At the BLYP level, V_O⁰ in Zr₅N₅O₂ (C2/m) (36-atom simulation cell, with respect to the elemental phases) (remark: doubtful: it includes the strain energy of another functional's geometry) shows a defect formation energy of 6.01 eV.
According to r²SCAN+D3(BJ), a neutral O vacancy in POF (P21) (36-atom cell, from the pure elements) has a defect formation energy of 4.05 eV.
According to r2SCAN meta-GGA, a neutral Mg-on-In antisite in Mg2NbIn (P4/mmm) (32-atom cell, from the pure elements) has a defect formation energy of 0.88 eV.
At the r2SCAN meta-GGA level, V_Sc⁰ (site 3 of 3) in Sc₅GaN₆ (C2/m) (36-atom simulation cell, with respect to the elemental phases) shows a defect formation energy of 9.72 eV.
According to MS1, a neutral Cu-on-Rh antisite (next to 6 Al and 2 Cu) in Rh6CuAl5 (C2/m) (36-atom cell, from the pure elements) (remark: doubtful: it includes the strain energy of another functional's geometry) has a defect formation energy of 1.38 eV.
According to DFT (PBEsol), a neutral Si-on-Sn antisite (site 1 of 2) in Sn2Si5Ge7 (P1) (28-atom cell, from the pure elements) has a defect formation energy of -0.09 eV.
At the r2SCAN meta-GGA level, a neutral Sc-on-Zn antisite in ScHfZn2 (P4/mmm) (32-atom cell, from the pure elements) shows a defect formation energy of 1.81 eV.
According to rev-vdW-DF2, a neutral S-on-Se antisite (site 1 of 3) in PtSSe (P3m1) (36-atom cell, from the pure elements) has a defect formation energy of -0.21 eV.
According to vdW-DF2, Zn_Pd⁰ in SrPdZnGa₂ (I4̄m2) (25-atom simulation cell, with respect to the elemental phases) (remark: doubtful: it includes the strain energy of another functional's geometry) has a defect formation energy of 0.66 eV.
At the r²SCAN+SOC level, V_Ca⁰ in CaLaPd₅As₂ (P4/mmm) (36-atom simulation cell, with respect to the elemental phases) (remark: doubtful: it includes the strain energy of another functional's geometry) shows a defect formation energy of 3.49 eV.
According to DFT (PBEsol), Oᵢ⁰ in Nb₃Ru₅B₂ (P4/mbm) (40-atom simulation cell, with respect to the elemental phases) has a defect formation energy of -0.78 eV.
According to r²SCAN+SOC, V_Ge⁰ (site 2 of 2) in Y₂Ge (P31m) (Y-rich environment, 27 atoms per supercell) (remark: doubtful: it includes the strain energy of another functional's geometry) has a defect formation energy of 1.04 eV.
According to r2SCAN meta-GGA, Zn_Sr⁰ (3-fold site) in Sr₂ZnAsBi (P2₁/m) (30-atom simulation cell, with respect to the elemental phases) has a defect formation energy of 2.59 eV.
According to r2SCAN meta-GGA, V_Pt⁰ (site 3 of 4) in Nb₂CrPt₉ (P4/mmm) (24-atom simulation cell, with respect to the elemental phases) has a defect formation energy of 1.92 eV.
At the WC level, V_Cs⁰ in CsSbCl₆ (R3̄) (32-atom simulation cell, with respect to the elemental phases) (remark: doubtful: it includes the strain energy of another functional's geometry) shows a defect formation energy of 5.60 eV.
At the PET-OMat-S+D3(BJ) (machine-learned potential) level, V_S⁰ in AlPSSe₃ (P1) (36-atom simulation cell, with respect to the elemental phases) shows a defect formation energy of 1.82 eV.
According to DFT-LDA, Zrᵢ⁰ in Zr₄ZnGa (I422) (24-atom simulation cell, with respect to the elemental phases) (remark: doubtful: it includes the strain energy of another functional's geometry) has a defect formation energy of 2.58 eV.
According to DFT (PBEsol), V_Pt⁰ in PtCu₆ (I4/mmm) (Pt-rich environment, 35 atoms per supercell) has a defect formation energy of 1.64 eV.
According to N12, a neutral In vacancy (next to 2 As and 2 P) in In3Ga3P4As2 (Pmm2) (24-atom cell, from the pure elements) (remark: doubtful: it includes the strain energy of another functional's geometry) has a defect formation energy of 2.49 eV.
According to r2SCAN meta-GGA, In_Pt⁰ in Sc₄PtIn₃ (P4/mmm) (32-atom simulation cell, with respect to the elemental phases) has a defect formation energy of 1.98 eV.
At the vdW-DF2 level, V_Al⁰ (next to 1 As and 3 Sb) in In₃Al₃As₂Sb₄ (Cm) (36-atom simulation cell, with respect to the elemental phases) (remark: doubtful: it includes the strain energy of another functional's geometry) shows a defect formation energy of 0.46 eV.
At the DFT (PBEsol) level, W_V⁰ in V₆WO₁₂ (R3̄) (38-atom simulation cell, with respect to the elemental phases) (remark: doubtful: the cell isn't fully relaxed) shows a defect formation energy of 2.81 eV.
According to MACE-MPA-0 (machine-learned potential), neutral antisite vanadium on the Mo sublattice (next to 1 V and 7 W) in VW₅Mo₆ (Immm) (24-atom simulation cell, with respect to the elemental phases) has a defect formation energy of -0.32 eV.
At the rVV10 level, a neutral S vacancy (site 2 of 7) in Ta2W2S7Te (P1) (24-atom cell, from the pure elements) (remark: doubtful: it relaxed to a cell whose proportions differ from the given one's by over 8%) shows a defect formation energy of 3.45 eV.
At the DFT (PBEsol) level, V_Hf⁰ (site 1 of 7) in Hf₇TaC₆N₂ (Cm) (48-atom simulation cell, with respect to the elemental phases) shows a defect formation energy of 6.33 eV.
At the rev-vdW-DF2 level, Ca_Sr⁰ in SrCa₂LaIr (P4/mmm) (30-atom simulation cell, with respect to the elemental phases) (remark: doubtful: it includes the strain energy of another functional's geometry) shows a defect formation energy of 0.05 eV.
According to r²SCAN+SOC, V_P⁰ in Zr₂Cu₂Si₂AsP (P4mm) (32-atom simulation cell, with respect to the elemental phases) (remark: doubtful: it includes the strain energy of another functional's geometry) has a defect formation energy of 2.59 eV.
According to r2SCAN meta-GGA, Ta_Hf⁰ (next to 6 S) in Hf₂TaS₄Se₂ (P3m1) (36-atom simulation cell, with respect to the elemental phases) (remark: doubtful: it includes the strain energy of another functional's geometry) has a defect formation energy of 2.16 eV.
At the DFT (PBEsol) level, Y_Al⁰ in CaY₂AlO (P4/mmm) (30-atom simulation cell, with respect to the elemental phases) shows a defect formation energy of 3.30 eV.
At the DFT (PBEsol) level, V_Ag⁰ in Ti₃AgCu₄ (Pmm2) (32-atom simulation cell, with respect to the elemental phases) shows a defect formation energy of 1.19 eV.
At the r²SCAN+SOC level, V_Pt⁰ (next to 8 Pd and 4 Pt) in Pt₃Pd₄Au (C2/m) (32-atom simulation cell, with respect to the elemental phases) (remark: doubtful: it includes the strain energy of another functional's geometry) shows a defect formation energy of 1.33 eV.
At the MACE-MPA-0 (machine-learned potential) level, Mn_Ga⁰ in MnRuNiGa (F4̄3m) (32-atom simulation cell, with respect to the elemental phases) shows a defect formation energy of 1.06 eV.